DFT results

According to RPBE-D3//r2SCAN+rVV10, HfI4 on CH3-passivated amorphous SiO2 with 4.1 Si-bound CH3 groups per square nanometre (molecular adsorbate, areal density 0.69 nm⁻²) (remark: not checked against measurements; one small patch, and a learned potential made the glass; at best metastable, as a reacted form is lower in r2SCAN+rVV10) has an adsorption energy, defined as E(adsorbate/surface) − E(surface) − E(free adsorbate) of -0.62 eV.

According to PBEsol + transition-state theory with r2SCAN vibrations, Si on Pt's site paired with one Pt vacancy in Pt2Si [I4/mmm] (remark: the same calculation in r2SCAN missed its lab check on diffusion in compounds; a lower path may exist) has a log10 Dd ∥ c (defect diffusivity in cm²/s, T = 300 °C) of -13.0.

At the HISS level, extra O atom at an interstitial site near the amorphous HfO2/amorphous InGaZn4O7 interface (a-InGaZn4O7, distance to interface 1: 7.1 Å, bonded neighbors at q = 0: 1 In, 1 O, 1 Zn, at q = -2: 1 Ga, 1 In, 1 Zn) (remark: one site in one model; the defect moves or rebonds away from this site; not converged with the cell's size; the same calculation in HSE06 missed its lab check) shows a Fermi level above the amorphous InGaZn4O7 VBM at which charge states 0 and -2 have equal formation energy of 2.26 eV.

At the DFT (r2SCAN) level, a Ga atom (bonded to 4 O; 2.96 Å from the defect) at interstitial H (charge +1; as a hydroxyl; nearest metals Zn at 2.4 Å, In at 2.5 Å, Zn at 2.6 Å, In at 2.7 Å and Ga at 3.0 Å) in amorphous 4:2:3 indium-gallium-zinc oxide (remark: not checked against measurements; a learned potential made the glass; without the cell's charged background, about 0.2 eV higher per unit of positive charge; with the core hole its sign may differ) shows an initial-state contribution to the Ga 1s binding energy shift from the average over Ga atoms in the defect-free film of 0.03 eV and an initial-state contribution to the Ga 1s binding energy shift, referenced to the same atom with no defect present of 0.09 eV.

According to rev-vdW-DF2, the reaction Ru(s) + RuO4(g) → 2 RuO2(s) (remark: this method missed its lab check, putting depositions too far uphill) has a ΔE_elec of reaction of -3.74 eV, a Gibbs free energy change at 200 °C for gaseous reactants and products each at 1 bar of -2.61 eV, a Gibbs free energy change at 300 °C for gaseous reactants and products each at 1 bar of -2.39 eV and a Gibbs free energy change at 400 °C for gaseous reactants and products each at 1 bar of -2.17 eV.

According to DFT (LDA), oxygen-deficient Al-doped rutile TiO2 (2 Ti-site Al and 1 O vacancy in 8 f.u.) (epitaxial (110) film at 50% of the coherent strain on MoO2, lowest in energy of the configurations tested, space group Cm, referred to ideal rutile axes, a ≤ b) (remark: the same calculation in r2SCAN+rVV10 missed its lab check; the cell is polar, so this may be a frozen ferroelectric's response; r2SCAN+rVV10 missed a lab check of how strain shifts anatase's soft mode; undoped rutile TiO2 comes out much too soft) has a soft-mode frequency (E ∥ a) of 104 cm^-1, a frequency of the b-polarised soft phonon of 104 cm^-1, a soft phonon frequency for polarization along c of 104 cm^-1, a relative weight of the soft mode in the phonon part of the permittivity (E ∥ a) of 0.23, a proportion of the ionic dielectric response along b arising from the soft phonon of 0.23 and a soft-mode fraction of the ionic dielectric constant along c of 0.13.

According to RPBE, diffusion of the Co vacancy along the Σ5 (310)[001] symmetric tilt grain boundary in fluorite CoSi2 (remark: not checked against measurements) has a segregation energy relative to the same defect in bulk CoSi2 (negative = favourable) of -1.07 eV.

At the r2SCAN+rVV10 level, the reaction H* + H* → H2(g) (recombinative desorption) at neighbouring atoms of two dimers in one row (Si-H and Ge-H) on otherwise clean Si0.5Ge0.5(001)-2×1 with its in-plane lattice constant fixed to that of Si (strain −2.0%) (lateral cell area of 2.36 nm²) (remark: not checked against measurements; one random arrangement of the alloy) shows a ΔE_rxn (separated products) of 1.34 eV and a ΔE_rxn (adsorbed products, before desorption) of 1.56 eV.

According to PBE0-D3(BJ)//ωB97X-D3(BJ), gaseous WBr2 (name: tungsten dibromide) (remark: not checked against measurements) has a vertical ionisation energy (VIE) of 8.08 eV, an adiabatic ionization energy (AIE) of 7.86 eV and a vertical electron affinity of 1.64 eV.

According to HSE06 on r2SCAN geometries, an In atom (neighbours O at 2.14, 2.15, 2.16, 2.17, 2.23 and 2.35 Å; nearest metal In at 2.96 Å; 5.13 Å from the defect) at an O vacancy (charge +1; the missing O was bonded to 1 In, 1 Ga and 2 Zn; nearest metals Ga at 1.9 Å, Zn at 2.2 Å, Zn at 2.3 Å, In at 2.5 Å and Zn at 3.3 Å) in amorphous InGaZnO4 (remark: not checked against measurements; a learned potential made the glass; it may ionize in a larger cell; this method's Ga and In couplings were 30 to 70% too small in two measured radicals; the isotropic part lacks core polarization; this form is never the stable one in HSE06) has a ¹¹⁵In Fermi contact hyperfine coupling of 135 MHz, a ¹¹⁵In hyperfine interaction along the principal axis of weakest coupling of 133 MHz, a ¹¹⁵In hyperfine interaction along the principal axis of second-strongest coupling of 133 MHz and a strongest principal hyperfine coupling to the indium-115 nucleus of 140 MHz.

At the ωB97M-V//ωB97X-D3(BJ) level, gaseous ReOBr (name: bromooxorhenium) shows a Re 5d character of the orbital vacated on vertical ionization of 63 %, a Re 6s character of the orbital vacated on vertical ionization of 33 % and a r_rms (ionized orbital, vertical ionization) of 1.4 Å.

According to DFT (r2SCAN), SrHgSn [P63mc] has a unit-cell edge length a of 4.930 Å and a lattice constant c of 8.354 Å.

At the r2SCAN+rVV10 level, the reaction Hf(NMe2)4 → HfC8H24N4(H)* (in which the surface's O-H bond parts, with what it took from the surface in brackets; Hf(NMe2)4 = tetrakis(dimethylamido)hafnium) at a full inhibitor layer of (diethylamino)trimethylsilane (bound by SiMe3(NEt2) + H* → SiC3H9* + C4H11N; 2.5 per nm²), less one molecule per cell, on amorphous HfO2 with 6.7 OH per nm² (1.19 nm² cell) (remark: not checked against measurements; one patch of a glass that a learned potential made) shows an apparent activation energy relative to the separated reactants of -0.73 eV, a surface reaction barrier starting from the adsorbed state of 0.31 eV and an increase in TS energy caused by the inhibitor, relative to the uninhibited surface, each at its best site of 1.72 eV.

At the harmonic transition-state theory on RPBE//rev-vdW-DF2 level, the reaction Si2H6* → SiH3SiH2* + H* on Mo(110) precovered with 10.7 O per nm² (1.12 nm² cell) (remark: the layer has a lower arrangement that the search missed; the barrier may be too low, as DFT didn't follow the whole path; any barrier to entering the layer is left out) shows a log10 γ (reaction probability per gas-phase collision with the surface, no blocking by the layer, 300 °C) of -10.3.

At the rev-vdW-DF2 level, surface decomposition of CO2* to CO* + O* on the Si termination of TaSi2(10-12) (remark: this method missed its lab check; the surface itself rearranges) shows an activation energy (Ea) relative to the adsorbed reactant state of 0.50 eV.

At the transition-state theory on rev-vdW-DF2//r2SCAN+rVV10 level, the reaction HfCl4 → HfCl3* + Cl* at a full inhibitor layer of benzotriazole (bound by benzotriazole → C6H5N3*; 2.0 per nm²), less one molecule per cell, on bare W(110) surface (10 Pa gas pressure, 1.48 nm² cell) (remark: not checked against measurements; the product can fall back, so it assumes a further step that takes 1 s; with estimated vibrations) shows a lg(r_net / s⁻¹) per site, competing pathways excluded, T = 150 °C of -4.9, a lg(r_net / s⁻¹) per site, competing pathways excluded, T = 250 °C of -3.9 and a lg(r_net / s⁻¹) per site, competing pathways excluded, T = 350 °C of -3.2.

According to DFT (r2SCAN), Ru substituting for Al at the (112)[1-10] symmetric tilt grain boundary in θ-CuAl2 (substituting on the most open Al site, one solute atom per 0.83 nm²) (remark: not checked against measurements; a lower, rearranged form isn't counted) has an energy change on moving the solute from a substitutional site in bulk CuAl2 to the segregation site of -0.53 eV.

According to HSE06 on r2SCAN geometries, an O atom (neighbours Ga at 1.88 Å (which has 4 O), In at 2.30 Å (6 O), In at 2.36 Å (6 O), In at 2.54 Å (6 O); H at 2.13 Å; 2.13 Å from the defect) at interstitial H (charge 0; as H on metal; nearest metals Ga at 1.9 Å, In at 2.4 Å, In at 2.5 Å, In at 2.6 Å and Ga at 2.9 Å) in amorphous In-Ga-Zn oxide (In:Ga:Zn = 3:2:1) (remark: a learned potential made the glass; this form is never the stable one in HSE06) has a Fermi contact coupling A_iso of ¹⁷O of -33.0 MHz, a ¹⁷O hyperfine coupling Axx (smallest-magnitude principal value) of -1.0 MHz, an intermediate-magnitude principal value of the ¹⁷O hyperfine tensor of -2.0 MHz and a ¹⁷O hyperfine principal value (largest in magnitude) of -95.0 MHz.

At the r2SCAN+rVV10 level, a neutral As atom on Ge's site in Cl-covered Ge(001)-2×1 (1.28 nm² cell) shows a mean As–host bond length with As in the top atomic layer of 2.55 Å, an average arsenic–host bond length (arsenic in the second atomic layer) of 2.51 Å, a mean length of the As atom's bonds to the host (in the third atomic layer (between the dimer rows)) of 2.52 Å, a mean length of the As atom's bonds to the host (in the third atomic layer (under a dimer row)) of 2.49 Å, a mean length of the As atom's bonds to the host (in the fourth atomic layer (between the dimer rows)) of 2.52 Å and a mean length of the As atom's bonds to the host (in the fourth atomic layer (under a dimer row)) of 2.48 Å.

At the r2SCAN+rVV10 level, the reaction HfCl4 → HfCl3* + Cl* at a full inhibitor layer of pyridine (bound by pyridine → pyridine*; 2.5 per nm²) on bare Ru(0001) surface (slab cell with a surface area of 1.57 nm²) (remark: the inhibitors move aside, over an unknown barrier) shows a r‡(Hf–Cl) for the reacting atoms of 2.91 Å, a r‡(Hf–Ru) for the reacting atoms of 3.25 Å and a r‡(Cl–Ru) for the reacting atoms of 2.81 Å.

At the ωB97X-D3(BJ) level, gaseous SO2(OH)⁻ (singlet, anion of: hydroxodioxosulfur) shows a shortest centre–ligand S–O bond distance of 1.475 Å, a center-to-ligand d_max(S–O) of 1.723 Å, a smallest O–S–O bond angle of 99 ° and a largest ∠O–S–O of 112 °.

According to vdW-DF2, B2H6 on a (2×2)-O overlayer at fcc hollows on Ir(111), θ_O = 1/4 ML (molecular adsorbate, areal density 0.98 nm⁻²) (remark: not checked against measurements; at best metastable, as a reacted form is lower in r2SCAN+rVV10) has an adsorption energy, defined as E(adsorbate/surface) − E(surface) − E(free adsorbate) of -0.26 eV.

At the binary-encounter-Bethe (BEB) theory on Hartree-Fock orbitals with an ωB97M-V threshold level, gaseous Nb(OEt)5 (name: pentaethoxoniobium) (remark: not checked against measurements; Hartree-Fock's electronic state may differ from DFT's) shows a 70 eV total electron ionisation (EI) cross-section of 37.7 Å², a 100 eV total electron ionisation (EI) cross-section of 37.7 Å², a 200 eV total electron ionisation (EI) cross-section of 30.9 Å², a 500 eV total electron ionisation (EI) cross-section of 18.6 Å² and a 1000 eV total electron ionisation (EI) cross-section of 11.4 Å².

According to DFT (r2SCAN), the zinc-carbon pair (Zn_Si–C_Si) in Si-I (μ_tot(q = 0) = 2 μB, μ_tot(q = -1) = 1 μB) (remark: the spin is unsure; depends on the cell's size; this method missed its lab check) has a (−1/0) CTL above the VBM of 0.17 eV and a (−1/0) CTL below the CBM of 0.61 eV.